Calculated properties

Ba2PbSr3B2N6 (space group I4mm); r2SCAN; onset of the high-absorption region (α ≥ 10/μm): 2.248 eV; reflectance at 589 nm: 24.70 %; index of refraction n for 589 nm light: 2.956; extinction coefficient at 589 nm: 0.230; index of refraction n for 193 nm light: 1.700; extinction coefficient at 193 nm: 1.058
lead dioxide (space group Pnma), Si_Pb defect, substituted fraction x = 1/8; PBEsol; substitution energy E_sub: -4.13 eV
Y5SiSe4 (space group I4/m), (100) facet, film thickness 4.5 Å; MS1; DOS near E_F (about ±0.2 eV): 0.438 states/eV per atom
Y5S6 (space group C2/m), (010) facet, film thickness 11.5 Å; r2SCAN; E_vac − E_F: 2.74 eV
Cu4NiPd, (110) surface slab, t ≈ 9 Å, outermost Cu atoms replaced with Zn; HSE06; calculated bandgap energy: 0.00 eV
VZrTe4, atomically thin sheet; GAM; DOS near E_F (about ±0.4 eV): 0.615 states/eV per atom; spin polarisation near the Fermi level: 58.64 %; maximum local spin moment: 1.882 μB
Cu2Co (space group P2/m); PET-OMat-S (machine-learned potential); cell volume per atom: 11.5 Å³/atom
SnP2O6F2 (space group P-3); DD-r2SCANH; calculated largest eigenvalue gap in the neighborhood of the Fermi level: 9.352 eV; calculated energy of the lowest unoccupied state relative to the highest occupied state: 9.352 eV
ordered Rb0.2Na0.8I (space group C2/m); r2SCAN+rVV10; enthalpy of formation: -1.70 eV atom⁻¹
CuSrGe (space group I41md), (110) facet, film thickness 6.1 Å; PBEsol; DOS near E_F (about ±0.2 eV): 0.773 states/eV per atom
ordered In0.5Ga0.5As (space group R-3m); r2SCAN; DOS near E_F (about ±0.2 eV): 0.528 states/eV per atom; mean Fermi speed: 7.597 10⁵ m/s
Ag2ScY3 (space group P4/mmm), (110) facet, film thickness 10.1 Å; PBEsol; surface energy σ: 1.07 J/m^2